Calculated properties

Q: What does r2SCAN+rVV10 give for a vacuum-separated HfO$_2$ (-111) slab containing 6 cation layers and constructed from the monoclinic structure (space group P21/c) (with 2 H2O taken up on each face, doped with 1 Al for Hf and 1 interstitial H per 44 Å² cell, dopants in the outermost cation layer) (remark: not checked against measurements)?
A: The mean bond-vector displacement upon doping in cation plane 1 from the face nearest the dopants is 0.30 Å, the mean bond-vector displacement upon doping in cation plane 2 from the face nearest the dopants is 0.04 Å, the mean bond-vector displacement upon doping in cation plane 3 from the face nearest the dopants is 0.01 Å, the mean bond-vector displacement upon doping in cation plane 4 from the face nearest the dopants is 0.01 Å, the mean bond-vector displacement upon doping in cation plane 5 from the face nearest the dopants is 0.00 Å and the mean bond-vector displacement upon doping in cation plane 6 from the face nearest the dopants is 0.00 Å.

Task: estimate the r2SCAN+rVV10 result for a polar o-phase (Pca21) Hf$_{0.5}$Zr$_{0.5}$O$_2$ (100) film with 6 layers of metal ions and vacuum on both sides (polar axis c, Hf and Zr in alternate planes, 1×2 cell, bare, doped with 1 N for O and 1 F for O per 51 Å² cell, dopants in the second cation layer at the face with the lower vacuum level before doping) (remark: not checked against measurements; the doped film is only metastable).
Answer: mean doping-induced bond-vector change in cation layer 1 from the face with the higher pre-doping vacuum level 0.01 Å, mean doping-induced bond-vector change in cation layer 2 from the face with the higher pre-doping vacuum level 0.01 Å, mean doping-induced bond-vector change in cation layer 3 from the face with the higher pre-doping vacuum level 0.03 Å, mean doping-induced bond-vector change in cation layer 4 from the face with the higher pre-doping vacuum level 0.06 Å, mean doping-induced bond-vector change in cation layer 5 from the face with the higher pre-doping vacuum level 0.10 Å and mean doping-induced bond-vector change in cation layer 6 from the face with the higher pre-doping vacuum level 0.09 Å

Task: estimate the r2SCAN+rVV10 result for a free-standing (-111) film of 6 cation layers cut from monoclinic (P21/c) ZrO2 (with 2 H2O taken up on each face, doped with 2 Y for Zr and 1 O vacancy per 44 Å² cell, dopants in the second cation layer) (remark: not checked against measurements).
Answer: mean bond-vector displacement upon doping in cation plane 1 from the face nearest the dopants 0.48 Å, mean bond-vector displacement upon doping in cation plane 2 from the face nearest the dopants 0.46 Å, mean bond-vector displacement upon doping in cation plane 3 from the face nearest the dopants 0.20 Å, mean bond-vector displacement upon doping in cation plane 4 from the face nearest the dopants 0.11 Å, mean bond-vector displacement upon doping in cation plane 5 from the face nearest the dopants 0.06 Å and mean bond-vector displacement upon doping in cation plane 6 from the face nearest the dopants 0.04 Å

Task: estimate the r2SCAN+rVV10 result for a free-standing (0001) film of 7 cation layers cut from wurtzite (P63mc) GaN (2×2 cell, with 3 × (OH⁻ added on the positive face and H⁺ added on the negative face), doped with 1 In for Ga per 35 Å² cell, dopants in the middle layers) (remark: not checked against measurements).
Answer: average change in bond vectors upon doping, cation layer 1 counted from the polarization-positive face 0.01 Å, average change in bond vectors upon doping, cation layer 2 counted from the polarization-positive face 0.02 Å, average change in bond vectors upon doping, cation layer 3 counted from the polarization-positive face 0.05 Å, average change in bond vectors upon doping, cation layer 4 counted from the polarization-positive face 0.09 Å, average change in bond vectors upon doping, cation layer 5 counted from the polarization-positive face 0.04 Å and average change in bond vectors upon doping, cation layer 6 counted from the polarization-positive face 0.01 Å